Compound; System; Method; Remark; Bond length Mo-H [Å]; Shortest bond length Mo-Mo [Å]; Longest bond length Mo-Mo [Å]; Bond length Mo-C (to the adsorbate) [Å]
clean Mo(110); "surface Mo atom (bonded to H and 10 Mo, and to C of the adsorbate; level with the adsorbate-free surface's top heavy atom; one of 2 alike) beside intact adsorbed (2,4-dimethylpentadienyl)(ethylcyclopentadienyl)ruthenium, coverage 0.89 per nm²"; r2SCAN+rVV10; partly dissociated, with a bond stretched by over 18%; 2.12; 2.65; 3.17; 2.45